First-principles data

- defect complex of Al_Ga and F near the interface of amorphous Al$_{2}$O$_{3}$ on amorphous InGaZnO$_{4}$, 2.2 Å deep in a-InGaZnO$_{4}$, measured from interface 1: r²SCAN (remark: one site in one model; includes a wider rearrangement of the stack; not checked against measurements) F binding energy relative to interstitial F 6.3 Å into a-InGaZnO$_{4}$, positive if bound, E$_{F}$ at the VBM of a-InGaZnO$_{4}$ -0.42 eV